We ran HSE on a Si vacancy near the interface between SiO<sub>2</sub> and relaxed Si<sub>0.5</sub>Ge<sub>0.5</sub>(001) (1.8 Å into the Si0.5Ge0.5 from interface 2, at a site bonded to 1 Ge + 1 O + 2 Si) (remark: one site in one model; not converged with the cell's size; this method missed its lab check) and found that its position of the vertical 0 → -1 level above the top of the valence band of Si<sub>0.5</sub>Ge<sub>0.5</sub> is 0.39 eV, its structural relaxation energy after vertical charging, q = 0 to q = -1 is 0.15 eV, its position of the vertical -1 → 0 level above the top of the valence band of Si<sub>0.5</sub>Ge<sub>0.5</sub> is 0.10 eV, its structural relaxation energy after vertical charging, q = -1 to q = 0 is 0.14 eV and its mass-weighted displacement ΔQ between charge states 0 and -1 is 2.9 amu^½ Å.